First-principles data

Formula, Symmetry, Theory, Result
ThMg2, P6/mmm, r²SCAN, density 5.81 g/cm³; energy above competing phases 21 meV/atom; cohesive energy 3.11 eV/atom; states at Fermi level 0.74 per eV per atom
Fe2K3Cl9, Cm, r2SCAN+U+rVV10, density 2.64 g/cm³
Cu2Mg3Li3, I-4m2, r²SCAN, density 2.67 g/cm³; cohesive energy 2.21 eV/atom; states at Fermi level 0.314 per eV per atom
Sr2SnCl6, Immm, r2SCAN+rVV10, density 3.39 g/cm³; energy above competing phases 28 meV/atom; cohesive energy 4.02 eV/atom
K2TeCl2F4, I4/mmm, r2SCAN+rVV10, density 2.76 g/cm³; energy above competing phases 88 meV/atom; cohesive energy 3.42 eV/atom
CuLi2As, F-43m, r²SCAN, density 4.84 g/cm³; energy above competing phases 48 meV/atom; cohesive energy 3.02 eV/atom
GdCrReB6, Imm2, r²SCAN, density 8.81 g/cm³; energy above competing phases 94 meV/atom; cohesive energy 6.29 eV/atom; states at Fermi level 0.28 per eV per atom
Be2Ni2Mn, P4/mmm, r²SCAN, density 6.47 g/cm³; cohesive energy 4.35 eV/atom; states at Fermi level 0.54 per eV per atom